As7In24Te24W in #8 / r2SCAN+rVV10 (remark: the magnetic order is undecided) / largest atomic moment: 0.66 μB / magnetisation: 0.01 T / lead of parallel spins over the best other order: 0.0 meV per magnetic atom
Ir3Mg5O12 in #189 / r²SCAN (remark: the magnetic order is undecided) / largest atomic moment: 0.74 μB / magnetisation: 0.10 T / size of the spin polarisation at Fermi level: 46 % / lead of parallel spins over the best other order: -8 meV per magnetic atom
B16P16PdSi31 in #5 / r²SCAN / largest atomic moment: 0.33 μB / magnetisation: 0.02 T
Cu3MnTe4 in #215 / r²SCAN (remark: the magnetic order is undecided) / largest atomic moment: 3.79 μB / magnetisation: 0.16 T / size of the spin polarisation at Fermi level: 9 % / lead of parallel spins over the best other order: 7 meV per magnetic atom
Ce2In in P63/mmc / r2SCAN+rVV10 (remark: the magnetic order is undecided) / largest atomic moment: 1.38 μB
Co2Fe5 in #12 / r²SCAN / largest atomic moment: 3.00 μB / magnetisation: 2.49 T / size of the spin polarisation at Fermi level: 24 % / lead of parallel spins over the best other order: 113 meV per magnetic atom
GdNiO2 in C2/m / r2SCAN+U / largest atomic moment: 6.85 μB / magnetisation: 0.00 T / lead of parallel spins over the best other order: -7 meV per magnetic atom
CoNi15O48Sr16 in #8 / r2SCAN+U (remark: the magnetic order is undecided) / largest atomic moment: 0.95 μB / magnetisation: 0.01 T / lead of parallel spins over the best other order: 0.0 meV per magnetic atom
SbTaTi in #139 / r²SCAN (remark: the magnetic order is undecided) / largest atomic moment: 0.12 μB / magnetisation: 0.02 T / size of the spin polarisation at Fermi level: 3 % / lead of parallel spins over the best other order: 0.9 meV per magnetic atom
Pd5Rh in #164 / r2SCAN+rVV10 / largest atomic moment: 1.13 μB / magnetisation: 0.41 T / size of the spin polarisation at Fermi level: 32 % / lead of parallel spins over the best other order: 21 meV per magnetic atom
La4AgO7 in P-1 / HSE06 (remark: the magnetic order is undecided) / largest atomic moment: 0.36 μB / magnetisation: 0.00 T
Al2La3Sn2 in #71 / GGA-PBEsol (remark: the magnetic order is undecided) / largest atomic moment: 0.14 μB / magnetisation: 0.05 T / size of the spin polarisation at Fermi level: 3 %